Simulation summary

formula, system, theory, remark, result
amorphous SiO2 (low density), "one CO molecule, in the ring of 8 Si and 8 O forming one cell's limiting constriction, whose centre lies 2.76 Å from the nearest atom of the undistorted network, shortest contact 2.85 Å for C···O", r²SCAN+rVV10, the glass is a bond-switching model, length of the hop over the barrier 5.0 Å; largest net move of an atom of the glass in the hop over the barrier 0.1 Å; barrier of that single hop from its shallower side (at coarser settings) 0.18 eV; barrier of that single hop from its deeper side (at coarser settings) 0.19 eV
amorphous InGaZnO4 of low density (5.53 g/cm³), "O atom (bonded to 2 In and 2 Zn; 2.44 Å from the defect) at an O vacancy (charge +2; the missing O was bonded to 2 In, 1 Ga and 1 Zn; nearest metals Zn at 2.2 Å, In at 2.5 Å, In at 2.6 Å, Ga at 3.0 Å and Ga at 3.3 Å)", DFT (r2SCAN), "not checked against measurements; a learned potential made the glass; includes a lasting rearrangement of the glass; without the cell's charged background, about 0.2 eV higher per unit of positive charge; with the core hole its sign may differ", initial-state O 1s binding-energy shift (relative to its element's mean in the defect-free film) 0.56 eV; initial-state O 1s binding-energy shift (relative to the same atom without the defect) 0.54 eV